{"formula": "Ba2YO3Cl", "sg": "#129", "xc": "r²SCAN", "energy above the convex hull [meV/atom]": 0.0, "cohesive energy per atom [eV atom⁻¹]": 5.83, "density [g/cm³]": 5.17}
{"formula": "W2MoSe4S2", "sg": "#156", "xc": "HSE06 + SOC", "intrinsic a-axis thermopower at 600 K [uV/K]": -202, "intrinsic a-axis thermopower at 900 K [uV/K]": -165}